A neutral In-on-Al antisite in In3AlP2Sb2 [Fmm2] (32-atom cell, from the pure elements) was studied in optB88-vdW (remark: doubtful: it includes the strain energy of another functional's geometry), where its E_f equals 0.9 eV.
Cd5S4Se [I-4] was studied in Stillinger-Weber (force field), where its volume equals 25 Å³ per atom.